Calculated properties

As<sub>3</sub>Ba<sub>2</sub>Ta (Cmcm, No. 63)
functional: r2SCAN+rVV10
density: 6.68 g/cm^3
formation energy with respect to competing phases: -17 meV/atom
cohesive energy E<sub>c</sub>: 4.77 eV atom⁻¹
density of states at the Fermi energy: 0.32 per eV per atom

RuOsSi2 (P21), interstitial H
functional: r2SCAN
remark: may include the filling of a band
single-atom hydrogen binding energy in the host: -1.17 eV